Computed values

crystal, symmetry, method, result
monoclinic Ac₄N₂Se₂S, C2/m, HSE, calculated band gap 1.75 eV
tetragonal AmCu₂NaF₈, I422, r²SCAN, mean electron mass 4.60 m_e